Computed values

Crystal, Symmetry, Case, Method, d_min(Cl-Mo) [Å], Displacement of Cl from the ideal lattice site [Å]
molybdenum (Mo), #229, "substitutional Si-Cl pair (both on Mo sites), 108-site supercell, 3.58 Å apart, on lattice sites 3.15 Å apart, sharing no host neighbours", r2SCAN, 2.51, 0.41